First-principles data

We ran r²SCAN on r²SCAN+rVV10 geometries on WSe<sub>2</sub> (2H polytype, P63/mmc) containing 6.7×10²⁰ Ru atoms per cm³ on 4.17% of its W lattice sites (3D bulk layered phase, charge-neutral ordered dopants, undoped r2SCAN+rVV10 cell, mm2 dopant site, no spin-orbit) (remark: not checked against measurements; another form is close in energy, and other methods may prefer it; other states lie between the host-like edges) and found that its theoretical change in the band gap on doping (between the host-like band edges) is 0.038 eV. We ran rev-vdW-DF2 on the reaction (CH3)2NNH2* → N(CH3)2* + NH2* on Ru(0001) precovered with 1.3 cod per nm² (1.59 nm² cell, cod: 1,5-cyclooctadiene) (remark: this method missed its lab check on clean surfaces' barriers; any barrier to entering the layer is left out) and found that its energy of the transition state relative to the gas-phase reactant is -1.13 eV. When H<sub>i</sub>-Ca<sub>Hf</sub> in monoclinic hafnium dioxide [P2<sub>1</sub>/c] (net spin moment: 1 μB for charge -2, 0 μB for charge -3, metastable defect configuration for charge -2) is calculated with DD-r²SCAN (remark: one charge is never the lowest (negative U); the pair isn't bound at some charges; such values missed their lab check), the emission width at 0 K (electron capture at charge -2) is 0.62 eV. When Li<sub>Ga</sub> in wurtzite gallium mononitride [P6<sub>3</sub>mc] (charge -2, C3v symmetry, local vibrational mode: the 3rd highest of 7, 2-fold degenerate, in a phonon gap) is calculated with HSE06 at r²SCAN's lattice (remark: its lab check passed, but had no case like this), the harmonic wavenumber is 503 cm-1.